[rev-vdW-DF2] adsorbed F atom on B-precovered Rh(111), B precoverage 23.8 × 10¹⁴ cm⁻², slab cell with a surface area of 1.01 nm² (remark: the surface itself rearranges; the layer has a lower arrangement that the search missed): shortest adsorbate-to-substrate F–B bond distance = 1.32 angstrom